Computed values

formula & symmetry & system & method & remark & result \\
\hline
RuIr2Co2 & - & film, in (0001) orientation,, thickness ≈ 10 Å, indices referred to the ordered cell, Ag substituted for the outermost Ir & r²SCAN & - & electronic DOS in a window of about ±0.2 eV centered on the Fermi energy 0.984 states/eV per atom; spin polarization near E_F -20.60 %; maximum atom-resolved spin moment 1.919 μB \\
In4AlAsSb4 & P1, #1 & Cd-for-In substitution (CdIn) (site 2 of 4), sublattice concentration 1/12 & HSE & - & calculated maximum bandgap in the neighbourhood of the Fermi energy 0.279 eV; calculated energy gap between occupied and unoccupied states 0.000 eV \\
Mg2Al2Se5 & P-3m1 & Zn substituting for Al, 1 in 8 & sX-LDA & doubtful & cell spin magnetic moment 0.000 μB; maximum atom-resolved spin moment 0.000 μB \\
BaAuAgGe2 & I-4m2, #119 & neutral Au interstitial (Au_i), simulation box of 25 atoms & r²SCAN & - & largest displacement magnitude among host-lattice atoms 0.481 Å \\